[HSE06-D3(BJ)//r2SCAN+rVV10] ScF3(100) (6-fold coordinated site), reaction Sc* + 3 F* + 3 CH3OH(g) → Sc vacancy + Sc(OCH3)3(g) + 3 HF(g) at a top Sc atom (originally bonded to 6 F), 1.62 nm² supercell (remark: r2SCAN+rVV10 missed its lab check on which materials etch; includes a rearrangement of the surface; the vacancy's form may be peculiar to r2SCAN+rVV10): ΔE_rxn per atom removed (overall reaction) = 6.59 eV
[RPBE//r2SCAN+rVV10] CoCl2(10-14) with one added CoCl2 unit, reaction Co* + 2 Cl* + H(Me2amd)(g) → CoCl(Me2amd)(g) + HCl(g) (Me2amd = N,N'-dimethylacetamidinate) at the added Co atom (originally bonded to 4 Cl), 1.49 nm² cell (remark: r2SCAN+rVV10 missed its lab check on which materials etch; its electronic state is in doubt): ΔE_rxn per atom removed (overall reaction) = 0.57 eV
[r2SCAN+rVV10] MgF2(110), reaction Mg* + 2 F* + H2O(g) → Mg vacancy + MgF(OH)(g) + HF(g) at a top Mg atom (originally bonded to 5 F), 1.58 nm² cell (remark: this method missed its lab check on which materials etch): ΔE_rxn per atom removed (overall reaction) = 6.87 eV
[HSE06-D3(BJ)//r2SCAN+rVV10] ZrF4 (amorphous), reaction Zr* + 4 F* + PMe3(g) → Zr vacancy + ZrF4(PMe3)(g) at a top Zr atom (originally bonded to 6 F), 1.39 nm² supercell (remark: not checked against measurements; one site of one small amorphous model): ΔE_rxn per atom removed (overall reaction) = 1.82 eV
[RPBE//r2SCAN+rVV10] unpassivated Cu2O(111) surface, reaction Cu* + HCl(g) + CO(g) → Cu vacancy holding 1 H + CuCl(CO)(g) at a top Cu atom (originally bonded to 1 O), 1.24 nm² supercell (remark: not checked against measurements; its electronic state is in doubt): ΔE_rxn per atom removed (overall reaction) = -1.20 eV
[r2SCAN+rVV10] fluorinated rutile SnO2(110) surface with F coverage of 9.3 nm⁻², reaction Sn* + 4 F* + 4 Si(CH3)3(OCH3)(g) → Sn vacancy + Sn(OCH3)4(g) + 4 SiF(CH3)3(g) at a top Sn atom (originally bonded to 5 O and 1 F), 1.29 nm² supercell (remark: this method missed its lab check on which materials etch; sensitive to the slab's thickness): ΔE_rxn per atom removed (overall reaction) = 5.03 eV
[rev-vdW-DF2//r2SCAN+rVV10] CdF2(111), reaction Cd* + 2 F* + Si(CH3)3(OCH3)(g) → Cd vacancy + CdF(OCH3)(g) + SiF(CH3)3(g) at a top Cd atom (originally bonded to 7 F), 1.50 nm² cell (remark: r2SCAN+rVV10 missed its lab check on which materials etch): ΔE_rxn per atom removed (overall reaction) = 3.62 eV
[rev-vdW-DF2//r2SCAN+rVV10] FeF3(01-12) slab at its fivefold-coordinated site, reaction Fe* + 3 F* + 2 HCl(g) → Fe vacancy + FeFCl2(g) + 2 HF(g) at a top Fe atom (originally bonded to 5 F), 1.33 nm² supercell (remark: r2SCAN+rVV10 missed its lab check on which materials etch): ΔE_rxn per atom removed (overall reaction) = 3.20 eV
[r2SCAN+rVV10] surface-chlorinated monoclinic HfO2(-111) (Cl coverage: 9.2 atoms/nm²), reaction Hf* + 4 Cl* + Hacnac(g) → Hf vacancy + HfCl3(acnac)(g) + HCl(g) (acnac = 4-iminopent-2-en-2-olate) at a top Hf atom (originally bonded to 4 O and 3 Cl), 1.31 nm² supercell (remark: this method missed its lab check on which materials etch; includes the strain of a crowded layer; may include a rearrangement of the surface): ΔE_rxn per atom removed (overall reaction) = 1.06 eV
[RPBE//r2SCAN+rVV10] bulk SnF4 (I4/mmm), etch reaction SnF4(s) + 4 CH3SH(g) → Sn(SCH3)4(g) + 4 HF(g) (remark: only r2SCAN+rVV10 has a lab check's verdict): ΔE_rxn per atom removed (overall reaction) = -0.01 eV
[HSE06-D3(BJ)//r2SCAN+rVV10] ZnF2 (101), reaction Zn* + 2 F* + CH4(g) → Zn vacancy + ZnF(CH3)(g) + HF(g) at a top Zn atom (originally bonded to 5 F), 1.32 nm² supercell (remark: r2SCAN+rVV10 missed its lab check on which materials etch): ΔE_rxn per atom removed (overall reaction) = 4.04 eV
[HSE06-D3(BJ)//r2SCAN+rVV10] bare NiO(100), reaction Ni* + 2 HCl(g) + TMEDA(g) → Ni vacancy holding 2 H + NiCl2(TMEDA)(g) (TMEDA = tetramethylethylenediamine) at a top Ni atom (originally bonded to 5 O), 1.38 nm² cell (remark: not checked against measurements): ΔE_rxn per atom removed (overall reaction) = -1.65 eV